Ga$_5$As$_4$Sb [I-4m2, No. 119] by r2SCAN0 => calculated band gap E$_g$ 1.91 eV
SiGeO$_4$ [Pnc2, No. 30] by hybrid DFT (HSE06) => calculated band gap E$_g$ 5.50 eV
Pb$_5$ZnS$_6$ [P-3m1, No. 164] by WC (remark: doubtful: the gap is so narrow that the bands may be crossed or inverted) => calculated band gap E$_g$ 0.13 eV
Li$_2$GeSe$_3$ [Imm2, No. 44], +2% biaxial strain parallel to (001), zero out-of-plane strain by DFT (PBEsol) => calculated band gap E$_g$ 0.57 eV